Computed values

* Sc-doped m-Hf₀.₅Zr₀.₅O₂ (P21/c), 6.25 cat% Sc, with 1.56% compensating O vacancies, in-plane lattice fixed to the polar phase's (111) plane at +3% biaxial strain, most stable orientation of this phase, one Hf₁₅Zr₁₅Sc₂O₆₃ special quasirandom structure: r²SCAN+rVV10 (remark: not checked against measurements) shortest edge of the pseudocubic cell 4.982 Å, middle edge of the pseudocubic cell 5.146 Å, longest edge of the pseudocubic cell 5.331 Å
* tetragonal (P42/nmc) Hf0.5Zr0.5O2 with Co on 6.25% of the cation sites and compensating vacancies on 3.12% of the O sites, stress-free, one quasi-random Hf15Zr15Co2O62 cell: DFT (LDA) (remark: not checked against measurements) shortest edge of the pseudocubic cell 5.015 Å, middle edge of the pseudocubic cell 5.020 Å, longest edge of the pseudocubic cell 5.083 Å
* monoclinic (P21/c) HfO2 with Sc on 12.5% of the cation sites and F on 6.25% of the anion sites, stress-free, one quasi-random Hf28Sc4O60F4 cell: DFT (LDA) (remark: not checked against measurements) shortest edge of the pseudocubic cell 5.058 Å, middle edge of the pseudocubic cell 5.127 Å, longest edge of the pseudocubic cell 5.222 Å
* monoclinic (P21/c) Hf0.5Zr0.5O2 with Nb on 12.5% of the cation sites and compensating vacancies on 3.12% of the cation sites, stress-free, one quasi-random Zr14Hf13Nb4O64 cell: r²SCAN+rVV10 (remark: not checked against measurements) shortest edge of the pseudocubic cell 5.089 Å, middle edge of the pseudocubic cell 5.195 Å, longest edge of the pseudocubic cell 5.255 Å
* polar orthorhombic (Pca21) HfO2 with Si on 6.25% of the cation sites, clamped to the polar phase's (001) plane at 0% biaxial strain, in its own lowest orientation, one quasi-random Hf30Si2O64 cell: DFT-r2SCAN (remark: not checked against measurements) shortest edge of the pseudocubic cell 4.997 Å, middle edge of the pseudocubic cell 5.033 Å, longest edge of the pseudocubic cell 5.298 Å
* orthorhombic antipolar Hf₀.₅Zr₀.₅O₂ (space group No. 61, Pbca) containing magnesium on 3.12% of its cation sites and charge-balancing oxygen vacancies on 1.56% of its O sites, in-plane lattice fixed to the polar phase's (111) plane at -1% biaxial strain, most stable orientation of this phase, one Zr₁₆Hf₁₅MgO₆₃ special quasirandom structure: DFT-PBEsol (remark: not checked against measurements) shortest edge of the pseudocubic cell 4.998 Å, middle edge of the pseudocubic cell 5.052 Å, longest edge of the pseudocubic cell 5.216 Å
* Y-Ta co-doped Pbcn Hf₀.₅Zr₀.₅O₂ (6.25 cat.% Y, 6.25 cat.% Ta), zero external stress, random alloy modelled by one Hf₁₄Zr₁₄Y₂Ta₂O₆₄ SQS: r²SCAN+rVV10 (remark: not checked against measurements) shortest edge of the pseudocubic cell 4.966 Å, middle edge of the pseudocubic cell 5.207 Å, longest edge of the pseudocubic cell 5.693 Å
* Pca2₁ HfO₂ with 3.12% Ba on cation sites, compensated by vacancies on 1.56% of O sites, in-plane lattice fixed to the polar phase's (111) plane at -3% biaxial strain, most stable orientation of this phase, one Hf₃₁BaO₆₃ special quasirandom structure: DFT-PBEsol (remark: not checked against measurements) shortest edge of the pseudocubic cell 4.968 Å, middle edge of the pseudocubic cell 5.015 Å, longest edge of the pseudocubic cell 5.181 Å
* Lu-doped tetragonal (P42/nmc) Hf₀.₅Zr₀.₅O₂ with Lu on 6.25% of cation sites and compensating vacancies on 1.56% of O sites, in-plane lattice fixed to the polar phase's (001) plane at -2% biaxial strain, most stable orientation of this phase, one Hf₁₅Zr₁₅Lu₂O₆₃ special quasirandom structure: r²SCAN+rVV10 (remark: not checked against measurements) shortest edge of the pseudocubic cell 4.950 Å, middle edge of the pseudocubic cell 5.117 Å, longest edge of the pseudocubic cell 5.150 Å
* P42/nmc ZrO₂ containing 6.25 cation% Sc, compensating O vacancies on 1.56% and further uncompensated O vacancies on 1.56% of the O sites, zero external stress, random alloy modelled by one Zr₃₀Sc₂O₆₂ SQS: r²SCAN+rVV10 (remark: not checked against measurements) shortest edge of the pseudocubic cell 5.076 Å, middle edge of the pseudocubic cell 5.076 Å, longest edge of the pseudocubic cell 5.175 Å
* antipolar orthorhombic (Pbca) HfO₂ with Sn on 6.25% of cation sites and uncompensated O vacancies on 3.12% of O sites, zero external stress, random alloy modelled by one Hf₃₀Sn₂O₆₂ SQS: DFT (LDA) (remark: not checked against measurements) shortest edge of the pseudocubic cell 4.930 Å, middle edge of the pseudocubic cell 5.026 Å, longest edge of the pseudocubic cell 5.182 Å
* Cr-doped m-HfO₂ (P21/c), 6.25 cat% Cr, with 1.56% compensating O vacancies, zero external stress, random alloy modelled by one Hf₃₀Cr₂O₆₃ SQS: DFT-HSE06 (remark: not checked against measurements) shortest edge of the pseudocubic cell 5.121 Å, middle edge of the pseudocubic cell 5.146 Å, longest edge of the pseudocubic cell 5.306 Å
* titanium-doped tetragonal-phase HfO₂ (P42/nmc), doping level 6.25% of cation sites, in-plane lattice fixed to the polar phase's (111) plane at -2% biaxial strain, most stable orientation of this phase, one Hf₃₀Ti₂O₆₄ special quasirandom structure: DFT-PBEsol (remark: not checked against measurements; the tetragonal cell is distorted, and is tetragonal only on average) shortest edge of the pseudocubic cell 5.085 Å, middle edge of the pseudocubic cell 5.091 Å, longest edge of the pseudocubic cell 5.249 Å
* titanium-doped tetragonal-phase ZrO₂ (P42/nmc), doping level 12.5% of cation sites, in-plane lattice fixed to the polar phase's (111) plane at +2% biaxial strain, most stable orientation of this phase, one Zr₂₈Ti₄O₆₄ special quasirandom structure: DFT (LDA) (remark: not checked against measurements; the tetragonal cell is distorted, and is tetragonal only on average) shortest edge of the pseudocubic cell 5.013 Å, middle edge of the pseudocubic cell 5.046 Å, longest edge of the pseudocubic cell 5.181 Å
* antipolar o-ZrO₂ (Pbca) with 6.25% of cation sites occupied by Gd and 6.25% by Nb, zero external stress, random alloy modelled by one Zr₂₈Gd₂Nb₂O₆₄ SQS: DFT-PBEsol (remark: not checked against measurements) shortest edge of the pseudocubic cell 5.036 Å, middle edge of the pseudocubic cell 5.085 Å, longest edge of the pseudocubic cell 5.255 Å
* Gd/Ta co-substituted ZrO₂ (monoclinic, P21/c) with cation fractions of 3.12% and 3.12%, respectively, zero external stress, random alloy modelled by one Zr₃₀GdTaO₆₄ SQS: DFT-HSE06 (remark: not checked against measurements) shortest edge of the pseudocubic cell 5.157 Å, middle edge of the pseudocubic cell 5.202 Å, longest edge of the pseudocubic cell 5.331 Å
* antipolar orthorhombic (Pbca) HfO2 with Mn on 3.12% of the cation sites and compensating vacancies on 1.56% of the O sites, stress-free, one quasi-random Hf31MnO63 cell: DFT-r2SCAN (remark: not checked against measurements) shortest edge of the pseudocubic cell 5.004 Å, middle edge of the pseudocubic cell 5.076 Å, longest edge of the pseudocubic cell 5.227 Å
* polar orthorhombic (Pca21) Hf0.5Zr0.5O2 with Ga on 6.25% of the cation sites and compensating vacancies on 1.56% of the O sites, clamped to the polar phase's (001) plane at -2% biaxial strain, in its own lowest orientation, one quasi-random Hf15Zr15Ga2O63 cell: DFT (LDA) (remark: not checked against measurements) shortest edge of the pseudocubic cell 4.886 Å, middle edge of the pseudocubic cell 5.082 Å, longest edge of the pseudocubic cell 5.207 Å
* Co-doped m-HfO₂ (P21/c), 3.12 cat% Co, with 1.56% compensating O vacancies, zero external stress, random alloy modelled by one Hf₃₁CoO₆₃ SQS: DFT-PBEsol (remark: not checked against measurements) shortest edge of the pseudocubic cell 5.101 Å, middle edge of the pseudocubic cell 5.165 Å, longest edge of the pseudocubic cell 5.273 Å
* vacancy-compensated P42/nmc ZrO₂ with 12.5 cation% La and 3.12% of the O sites empty (dopants filling adjacent cation layers in sequence, layer normal along c of the polar phase), unstrained Zr₂₈La₄O₆₂ supercell: DFT-HSE06 (remark: not checked against measurements; the tetragonal cell is distorted, and is tetragonal only on average) shortest edge of the pseudocubic cell 5.147 Å, middle edge of the pseudocubic cell 5.199 Å, longest edge of the pseudocubic cell 5.207 Å
* titanium-doped ZrO₂, monoclinic P21/c polymorph, 12.5% cation-site doping, zero external stress, random alloy modelled by one Zr₂₈Ti₄O₆₄ SQS: DFT-PBEsol (remark: not checked against measurements) shortest edge of the pseudocubic cell 5.086 Å, middle edge of the pseudocubic cell 5.174 Å, longest edge of the pseudocubic cell 5.270 Å
* Nd-doped tetragonal (P42/nmc) Hf₀.₅Zr₀.₅O₂ with Nd on 12.5% of cation sites and compensating vacancies on 3.12% of O sites, zero external stress, random alloy modelled by one Hf₁₄Zr₁₄Nd₄O₆₂ SQS: r²SCAN+rVV10 (remark: not checked against measurements) shortest edge of the pseudocubic cell 5.133 Å, middle edge of the pseudocubic cell 5.136 Å, longest edge of the pseudocubic cell 5.174 Å
* Sc/V co-substituted ZrO₂ (monoclinic, P21/c) with cation fractions of 9.38% and 9.38%, respectively, zero external stress, random alloy modelled by one Zr₂₆Sc₃V₃O₆₄ SQS: DFT (LDA) (remark: not checked against measurements) shortest edge of the pseudocubic cell 5.047 Å, middle edge of the pseudocubic cell 5.121 Å, longest edge of the pseudocubic cell 5.246 Å
* orthorhombic Hf₀.₅Zr₀.₅O₂ (Pbcn, nonpolar) doped with 6.25 cation% Y and 3.12 anion% F, zero external stress, random alloy modelled by one Hf₁₅Zr₁₅Y₂O₆₂F₂ SQS: r²SCAN+rVV10 (remark: not checked against measurements) shortest edge of the pseudocubic cell 5.000 Å, middle edge of the pseudocubic cell 5.204 Å, longest edge of the pseudocubic cell 5.658 Å